Calculated properties

Within DFT (PBEsol), TiTa2Nb3Ge3 (R3) is found to have a volume of 17.6 Å³/atom. V_{W}^{0} (next to 7 Nb and 1 W) in Nb13W3 (#38) (Nb-rich limit, 32-atom supercell) was studied in HSE06 hybrid DFT (remark: doubtful: it includes the strain energy of another functional's geometry), where its formation energy equals 2.90 eV.